Computed values

ZnFeCrO4 spinel (space group Imma)
functional: r²SCAN+U
mass density: 5.34 g/cm^3
formation energy ΔEcp relative to the most competing phases: 0 meV/atom

SnMoO3 (space group P-1)
functional: r²SCAN+rVV10
formation enthalpy: -1.8 eV/atom

FrDy2AlO5 (space group P2_1/c)
functional: r²SCAN+rVV10
remark: 4f moments left out
magnetic moment: 0.0 μB/atom

AlSbSiO6 (space group P312)
functional: r²SCAN+rVV10
volume: 9 A^3/atom